Computed values

crystal  space group  case  lab value  theory  remark  result
magnesium zinc oxide (MgZnO2)  Cmmm  -  Mg0.5Zn0.5O (alloy): band gap 4.5 eV (film, metastable solid solution)  LC-ωPBE  -  calculated maximum gap around the Fermi energy 9.068 eV; calculated HOMO-LUMO gap 9.068 eV
intermetallic AgIn5  I4/mcm  Sn_In defect (9-fold site), 1/20 substitution  -  GGA-PBEsol  -  average DOS within approximately ±0.4 eV of the Fermi level 0.418 states/eV per atom
InSbS2Se  P2_1/m  2D sheet, number of layers: 2  -  HSEsol  -  E_vac − E_VBM 6.26 eV
intermetallic Ti3Ni3PtBi4  Cm  -  -  r²SCAN  -  electron band mass 0.63 m_e
silver aluminum selenide (AgAlSe2)  P4_2/m  (101) slab, d_slab = 8.6 Å  -  r²SCAN  -  specific surface energy 0.37 J/m2
intermetallic CaZrCu2  P4/mmm  V_Cu^{×} defect, relative to the pure elements, supercell of 32 atoms  -  r²SCAN+SOC  doubtful: it includes the strain energy of another functional's geometry  E_f 0.96 eV
Ge5S2SeTe2  P1  V_Ge^{×} defect (site 4 of 5), relative to the pure elements, supercell of 50 atoms  -  MS1  doubtful: it includes the strain energy of another functional's geometry  E_f -0.37 eV
(100)-oriented HgCdOSe surface  Pca2_1  d_slab = 10.0 Å  -  r²SCAN  -  average nearest-neighbour interatomic distance 2.277 Å; slab thickness between the outermost nuclei 8.807 Å; minimum interatomic distance 2.094 Å
beryllium zinc telluride (BeZn2Te3)  Imm2  (100) slab, d_slab = 10.4 Å  -  HSE  -  specific surface energy 0.30 J/m2
VWS2Se2  P3m1  v_Se^{×} defect (site 2 of 4), relative to the pure elements, supercell of 36 atoms  -  HSE06+D3(BJ)  doubtful: it includes the strain energy of another functional's geometry  E_f 3.58 eV
barium strontium tin oxide (Ba4SrSn3O12)  Im-3m  H_i^{×} defect, relative to the pure elements, supercell of 40 atoms  -  GGA-PBEsol  -  E_f -1.72 eV
RaBe2P2  I4/mmm  (100) surface, 7.5 Å film  -  HISS  doubtful: it includes the strain energy of another functional's geometry  specific surface energy 0.76 J/m2
indium telluride (In3Te4)  R-3m  Zn_In defect (site 1 of 2), 1/12 substitution  -  optB88-vdW  doubtful: it includes the strain energy of another functional's geometry  substitution energy E_sub 0.35 eV
Mo6C2AsP  Amm2  -  -  HISS  -  calculated Eg 0.00 eV
barium copper oxide (Ba2Cu3O5)  Immm  (010) slab, d_slab = 7.9 Å  -  r²SCAN+rVV10  -  specific surface energy 1.04 J/m2
intermetallic Ta2W3Mo3  Pmm2  W_Ta^{×} defect (next to 4 Mo, 4 Ta and 6 W), 32-atom host supercell  -  HSE03  -  average DOS within approximately ±0.4 eV of the Fermi level 0.379 states/eV per atom
Ti3CN2  P21/m  Ge substituting for C, 1 in 4  -  r²SCAN  -  unit cell dimension a 4.351 Å; b 4.342 Å; c-axis length 6.852 Å; average of the 6 shortest interatomic distances from the doping site 2.332 Å; ΔV_atom/V_atom 5.695 %
intermetallic Nb2MoNi  P4/mmm  substitutional vanadium on the Nb site, 1/16 substitution  -  r²SCAN+SOC  doubtful: it includes the strain energy of another functional's geometry  substitution energy E_sub -0.20 eV
Hf6CuZn5  Immm  (001) surface, 6.9 Å film  -  r²SCAN+SOC  -  average DOS within approximately ±0.2 eV of the Fermi level 0.980 states/eV per atom
Cu2Sr3BaSi4O14  Cm  -  -  r²SCAN  -  E_form -2.82 eV per atom
hafnium zirconium carbide (HfZr2C3)  P-3m1  (10-10) slab, d_slab = 5.7 Å  -  r²SCAN+rVV10+SOC  -  specific surface energy 4.15 J/m2
intermetallic CoPd3PtNi4  Fmm2  -  -  r²SCAN  -  mean atomic volume 12.8 Å³/atom
red lead (Pb3O4)  Pbam  B_O defect (4-fold site), 1/16 substitution  -  r²SCAN  -  substitution energy E_sub 6.10 eV
silver mercury aluminum telluride (AgHg2AlTe4)  I-42m  Ga_Hg defect, 1/8 substitution  -  r²SCAN  doubtful  total spin moment ms of the cell 0.250 μ_B; largest local magnetic moment (spin contribution) 0.048 μ_B
Cd4STe3  Pmm2  Br_S defect, 1/4 substitution  -  r²SCAN  -  substitution energy E_sub 0.76 eV
Al3Ga3B2P8  R3m  As_P defect (site 1 of 8), 1/24 substitution  -  GGA-PBEsol  -  calculated maximum gap around the Fermi energy 0.696 eV; calculated HOMO-LUMO gap 0.696 eV
ScInO3  R3  H substituting for O (site 2 of 2), 1 in 24  -  r²SCAN+rVV10  -  calculated maximum gap around the Fermi energy 2.725 eV; calculated HOMO-LUMO gap 0.533 eV
LuAlO3  Imma  neutral Lu vacancy, 40-atom cell  -  optB88-vdW  -  total spin moment ms of the cell 3 μ_B; largest local magnetic moment (spin contribution) 0.536 μ_B
Ta2Se8ICl  P1  -  -  r²SCAN+D3(BJ)  -  mean atomic volume 25.6 Å³/atom
(001)-oriented intermetallic Y6Ru5Ag surface  Immm  d_slab = 14.3 Å  -  r²SCAN  -  specific surface energy 1.74 J/m2
manganese gallium germanide (Mn2Ga2Ge)  P-3m1  (10-10) slab, d_slab = 10.6 Å  -  HSE  doubtful: it includes the strain energy of another functional's geometry  specific surface energy 0.80 J/m2
palladium niobium selenide (PdNb2Se6)  C2/m  V_Se^{×} defect (site 1 of 3), relative to the pure elements, supercell of 45 atoms  -  TM  doubtful: it includes the strain energy of another functional's geometry  E_f 2.72 eV